Computed values

the reaction HfCp(NH)Cl* → HfCpNCl* + H* on Hf/N-terminated HfN(100) / RPBE//rev-vdW-DF2 (remark: the barrier may be too low, as DFT didn't follow the whole path) / intrinsic activation energy of the surface step, from the adsorbed reactant: 1.54 eV
cubic boron nitride, Be_B–Be_B pair, charge 0, atom: N with 3 B at 1.52 to 1.54 Å and 1 Be at 1.62 Å, 1.6 Å from the defect / PBEsol ΔSCF on r2SCAN geometries (remark: such values missed their lab check; the ground state's spin is unsure; less sure, as charge may have moved towards the hole) / N 1s core-level binding energy shift from the defect-free crystal: -1.19 eV
O-vacancy defect near the interface of an amorphous HfO₂ film on amorphous SiO₂ (model #2), 5.3 Å into the amorphous SiO2 from interface 1, total charge 0, reaction: Si-Si + H2O → Si-OH + H-Si / r2SCAN+rVV10 + transition-state theory with a kT/h prefactor (remark: one path at one site in one model; not checked against measurements) / log10 k_f (k_f in s⁻¹, ZPE-corrected) at 125 °C: 2.0 / log10 k_f (k_f in s⁻¹, ZPE-corrected) at 400 °C: 6.7 / log10 of the backward rate constant in s⁻¹, including ZPE correction, at 125 °C: -21.8 / log10 of the backward rate constant in s⁻¹, including ZPE correction, at 400 °C: -7.4
cyclic C(CH₂CO)CHCHCHCH adsorbed on the Ir(100) surface / rev-vdW-DF2 / closest O(ads)–Ir(surf) contact: 2.24 Å / closest C(ads)–Ir(surf) contact: 1.97 Å / internal O-C bond length of the adsorbate: 1.26 Å / max. C-C bond length (adsorbate): 1.53 Å
aluminum nitride, Mg_Al–Ca_Al pair, charge 0, spin 1, about Cs symmetry, nucleus: Ca with 4 N at 2.18 to 2.25 Å, part of the defect, 2.22 Å from the atom with the most spin / HSE06 (remark: the ground state is unsure) / ⁴³Ca nuclear quadrupole coupling constant: 3.85 MHz / η: 0.64 / ∫(ρ↑ − ρ↓) dV over the atom's Voronoi cell: 0.095 electrons / s-projected spin magnetization within the atom's PAW sphere: 0.017 electrons / p-projected spin magnetization within the atom's PAW sphere: 0.022 electrons / d-orbital spin population in the atom's PAW sphere: 0.063 electrons
CHF3 adsorbed on fluorinated anatase TiO2(101), with 5.2 terminal F and 5.2 bridging F per nm², coverage 0.86 per nm², intact / r2SCAN+rVV10 / slab deformation energy: 0.01 eV / adsorbate contribution to the deformation energy: 0.00 eV / adsorbate-surface interaction energy relative to the deformed fragments: -0.27 eV / ΔE_c,nl on adsorption (nonlocal dispersion term): -0.15 eV / adsorption-induced change in zero-point energy: 0.02 eV / top harmonic vibrational wavenumber of the adsorbate: 3116 1/cm
interfacial Sc in the Cu(111)/N-TiN(111) coincidence interface (N-terminated TiN), area per solute 0.66 nm², supercell with 4:3 surface cells, rotation angle 30°, in-plane strains in TiN of -2.4% and -2.4% / PBEsol (remark: the same calculation in r2SCAN missed its lab check; an idealized interface, with no sites tried inside the TiN; the two sides sheared, so it depends on the coverage) / change in Griffith work of interfacial separation per solute atom (Rice-Wang, negative if embrittling), solute on the copper fracture surface: 1.95 eV
interstitial O near the interface of SiO2 on the polar faces of 4H-SiC, 3.1 Å into the amorphous SiO2 from interface 1, the Si face, (0001), of 4H-SiC against SiO2, bonded to 1 O + 1 Si at charge 0, bonded to 2 Si at charge -2 / HSE06 (remark: one site in one model) / total spin magnetic moment (q = -2): 0.00 μB / nearest-neighbour distance of the O atom (O–Si), q = -2: 1.610 Å / atomic charge of O in the intrinsic atomic orbital basis, charge state -2: -0.96 e